DFT results

[GGA-PBEsol] YbAuSb, (10-10)-oriented film, ≈8 Å thick, Au → Pd substitution at the outermost Au sites (remark: doubtful): electron work function = 4.54 eV
[GGA-PBEsol] Hf2Ni4ZnGa, (10-10)-oriented film, ≈10 Å thick, Ni → Co substitution at the outermost Ni sites: electron work function = 4.07 eV